{"compound": "Ba2SnTe5", "space_group": "Cm", "method": "r2SCAN+rVV10", "energy of formation [eV/atom]": -1.06}
{"compound": "Ba₃(SeO₃)₂I₂", "space_group": "C2/c, monoclinic", "method": "r²SCAN", "energy of formation [eV/atom]": -2.07}
{"compound": "LiBa2PuO6", "space_group": "Fm-3m", "method": "r2SCAN+U", "energy of formation [eV/atom]": -2.81}
{"compound": "Ca₂SbS", "space_group": "R3̄m, rhombohedral", "method": "r2SCAN+rVV10", "energy of formation [eV/atom]": -1.68}
{"compound": "Cs₂NaNbOF₅", "space_group": "I4mm, tetragonal", "method": "r²SCAN", "energy of formation [eV/atom]": -3.08}
{"compound": "Fr₂TlYbF₆", "space_group": "Fm3̄m, cubic", "method": "r²SCAN", "energy of formation [eV/atom]": -3.21}
{"compound": "EuCu3Fe4O12", "space_group": "Im-3", "method": "r2SCAN+U", "energy of formation [eV/atom]": -1.49}
{"compound": "LaMn₃Si₂", "space_group": "C2/m, monoclinic", "method": "r²SCAN", "energy of formation [eV/atom]": -0.49}
{"compound": "La₃Rh₄Bi₂Sb₂", "space_group": "P3̄m1, trigonal", "method": "r²SCAN", "energy of formation [eV/atom]": -0.82}
{"compound": "ZrNi2Ga2", "space_group": "P4/nmm", "method": "r²SCAN", "energy of formation [eV/atom]": -0.49}
{"compound": "CaBiO2(NO3)", "space_group": "Imm2", "method": "r2SCAN+rVV10", "energy of formation [eV/atom]": -1.39}
{"compound": "BaSrBiNbO6", "space_group": "P222", "method": "r²SCAN", "energy of formation [eV/atom]": -2.68}